orthorhombic Au₂O₅Pt₂Zr (space group Pmn2₁) by DFT-r2SCAN => ρ 11.93 g/cc, formation energy with respect to competing phases 122 meV atom⁻¹, E_coh per atom 5.11 eV atom⁻¹, electronic density of states at the Fermi level N(E_F) 0.17 per eV per atom